Simulation summary

Task: estimate the r²SCAN result for L21 Pd2TiIn.
Answer: colour CIELAB (L*) 76, colour CIELAB (a*) -9, colour CIELAB (b*) 12 and colour CIELAB (C*) 15